First-principles data

SnS2 (space group Fd-3m), Mg substituting for Sn, x_Mg = 6.25% by PBEsol (remark: doubtful: the moment doesn't fit the electron count, so bands are partly filled on this k-mesh) → net spin magnetisation per cell 1.749 μ_B, max. atomic spin moment ms 0.157 μ_B